DFT results

La₂MnPt₃Si₄ (P-4m2, no. 115); DFT (r2SCAN); mean Bader charge (La) 1.60 e; mean Bader charge (Mn) 0.55 e; mean Bader charge (Pt) -1.79 e; mean Bader charge (Si) 0.40 e
C18H12N2O6 (P-1); r2SCAN+rVV10; distance to the next valence band 0.34 eV